{"formula": "Ge4 Nb3 U2", "sg": "Pnma", "xc": "r²SCAN", "calculated bandgap [eV]": 0.0}
{"formula": "Ba2Sr6RhPt", "sg": "Fm-3m", "xc": "r²SCAN", "calculated bandgap [eV]": 0.0}
{"formula": "Al1 Bi2 K3", "sg": "Ibam", "xc": "HSE", "calculated bandgap [eV]": 0.8}
{"formula": "Mn1 S8 V4", "sg": "F-43m", "xc": "HSE", "calculated bandgap [eV]": 1.2}